- Si3P5H7 (P1): r2SCAN net spin moment 0.00 Bohr magnetons per atom
- AuBe2N (P3m1): r2SCAN computed E_gap 0.00 eV
- Sr2NiTaO6 (C2/c): HSE06 Eg^HSE06 1.70 eV
- Lu2CdTiO6 (Pm): HSE06 computed E_gap 4.27 eV
- defect chalcopyrite ZnGa2S4: vdW-DF3-opt2 formation enthalpy -0.78 eV atom⁻¹
- ordered Cs0.8K0.2Br (I-4m2): a learned potential, harmonic, on a structure that the potential relaxed and DFT didn't frequency of the softest zone-centre optic mode with a machine-learning interatomic potential (negative when imaginary) -7 cm-1, MLIP highest zone-center phonon frequency without the non-analytical correction 191 cm-1, phonon ω_min over cell-doubling q (ML potential, < 0 if imaginary) -11 cm-1, largest imaginary phonon frequency from a machine-learning potential (given as negative, 0 if none) -11 cm-1, MLIP maximum phonon frequency 200 cm-1
- VF2 (P42/mnm): r2SCAN formation enthalpy -3.04 eV atom⁻¹
- NaTlS2 (P6_3/mmc): HSE06 computed E_gap 1.45 eV
- MoTe2 (P31m): r²SCAN+D4 computed minimum vertical gap of the isolated monolayer minus its band gap 0.00 eV, ionisation energy of a free-standing layer 4.96 eV, vacuum-level shift from one side of a freestanding layer to the other 0.09 eV, computed band gap shift of the free-standing single layer relative to the bulk 0.35 eV, areal magnetization of an isolated monolayer 0 μB per nm²
- NiMnF4 (Pmc2_1): r²SCAN+U formation enthalpy -2.57 eV atom⁻¹
- SrTaAsO6 (P-6c2): r2SCAN mean atomic volume 13.6 Å³ per atom
- Ca2IrAu (P4/mmm): r2SCAN ρ_calc 9.11 g/cc, E_coh 4.21 eV atom⁻¹, DOS at the Fermi level 0.254 per eV per atom
- BaFeI4 (P2_1/m): r2SCAN site magnetic moment (max.) 3.48 μB, saturation magnetisation μ_0M_s 0.00 T, min(E_non-FM) − EFM -57 meV per magnetic atom
- MnUO4 (Imma): r2SCAN magnetic polarization (J = μ_0M) from r2SCAN 0.75 T, self-consistent r2SCAN energy-product limit 111 kJ/m³
- RbCoCrCl6 (Cm): r²SCAN+U computed smallest direct gap 1.67 eV
- AgInSnS4 (I-4): r²SCAN+rVV10 formation enthalpy -0.50 eV atom⁻¹